## Cd2Hg2ZnS5 [Cm]
HSE results
volume: 24.4 Å³/atom

## CuTiZr [#8]
r²SCAN results
volume: 17.2 Å³/atom

## AlGa₂NiRu₂Ti₃ [#38]
r²SCAN results
volume: 14.5 Å³/atom

## Al₈Rh₅Ir [#10]
GGA-PBEsol results
volume: 14.7 Å³/atom

## Ga₂Al₂InBP₆ [#8]
GGA-PBEsol results
volume: 19.5 Å³/atom

## Pt4NiCu5 [C2/m]
EAM (force field) results
volume: 12.3 Å³/atom

## ZnCd₄S₄Te [#5]
Stillinger-Weber (force field) results
volume: 25.3 Å³/atom

## PbCO₂Cl [#12]
r²SCAN results
volume: 16.5 Å³/atom

## Cr₂SrRb₂O₈ [#166]
HSE results
volume: 16.3 Å³/atom

## BiLuO₃ [#161]
r²SCAN results
volume: 15.2 Å³/atom

## ordered Hf₀.₇₅Ti₀.₂₅Se₂ [#10]
HSE06+D3 results
volume: 24.7 Å³/atom

## Sc₆SiS₅ [#12]
r²SCAN results
volume: 18.2 Å³/atom

## Sn₂Sr₂Se₃S [#8]
PET-OMAD-S (machine-learned potential) results
volume: 27.8 Å³/atom

## PdNiPt₂S₈ [#2]
HSE06+D3(BJ) results
volume: 16.2 Å³/atom

## ordered MgS₀.₂Te₀.₈ [#44]
HSE results
volume: 31.1 Å³/atom

## Ga₂IrSc [#63]
r2SCAN+rVV10 results
volume: 16.5 Å³/atom